First-principles data

[PW91] Mg2SnSiN4 (space group I-4), neutral Sn vacancy, 32-atom cell: net spin moment of the cell = 4 μB, largest spin moment on one atom = 0.701 μB
[HSE06] boron nitride, Si atom occupying a B lattice site in a sheet, 1 in 16 (remark: doubtful): electron affinity = 2.4 eV